Task: estimate the DD-PBE0 on HSE06 geometries result for B on Ga's site next to P on N's site in wurtzite GaN (P63mc) (charge +1, spin 1/2, about Cs symmetry, nucleus: Ga with 3 N at 1.92 to 1.93 Å and 1 P at 2.26 Å, 2.26 Å from the atom with the most spin) (remark: this charge is never the stable one; the isotropic part lacks core polarization).
Answer: ⁶⁹Ga isotropic hyperfine coupling -39.5 MHz and dipolar hyperfine coupling T(⁶⁹Ga) (A∥ = A_iso + 2T) 3.26 MHz

Task: estimate the PBEsol on HSE06 geometries result for Ca on Ga's site next to In on Ga's site in beta-Ga2O3 (C2/m) (charge 0, spin 1/2, on the Ga site with 6 O at a mean 2.00 Å and the Ga site with 6 O at a mean 2.00 Å, about C1 symmetry, nucleus: Ga with 6 O at 1.94 to 2.08 Å, 4.39 Å from the atom with the most spin) (remark: the isotropic part lacks core polarization).
Answer: ⁶⁹Ga isotropic hyperfine coupling -10.8 MHz and dipolar hyperfine coupling T(⁶⁹Ga) (A∥ = A_iso + 2T) 0.77 MHz

Q: What does r2SCAN on HSE06 geometries give for Pt on Ga's site in zinc-blende GaAs (F-43m) (charge 0, spin 3/2, about Td symmetry, nucleus: Ga with 4 As at 2.45 to 2.46 Å, 8.01 Å from the atom with the most spin, mean of 12 alike) (remark: the ground state is unsure; the isotropic part lacks core polarization; in a test radical the isotropic part was over 25% off the all-electron value)?
A: The ⁶⁹Ga isotropic hyperfine coupling is 6.33 MHz and the dipolar hyperfine coupling T(⁶⁹Ga) (A∥ = A_iso + 2T) is 0.66 MHz.